At the PBE+D3(BJ) level, a two-dimensional structure of rhombohedral BiSbSeTe2 in #160 (2 layers thick) shows a ⟨dNN⟩ of 3.008 Å, a vertical distance between the top and bottom atoms of 17.06 Å and an average interlayer spacing of 9.901 Å.

At the HSE06@PBE level, the (11-20) surface of Ga2AlSb3 in P3m1 (8.8 Å film) shows a theoretical smallest direct gap of 1.507 eV.